{"formula": "Al-terminated NiAl(100) with one Al atom in the surface plane replaced by Zn", "xc": "r2SCAN+rVV10 on rescaled rev-vdW-DF2 geometries", "remark": "the same calculation in rev-vdW-DF2 missed its lab check on pure metals", "segregation energy ΔE_seg referenced to a like site 5.7 Å beneath the surface (negative values favour this site) [eV]": -0.72}